{"formula": "trigonal RuRh7Pt4", "sg": "P-3m1", "xc": "vdW-DF3-opt1", "remark": "doubtful: it includes the strain energy of another functional's geometry", "energy of formation [eV per atom]": 0.0}
{"formula": "monoclinic Al5S6", "sg": "C2/m", "xc": "LDA", "remark": "doubtful: it includes the strain energy of another functional's geometry", "energy of formation [eV per atom]": -1.0}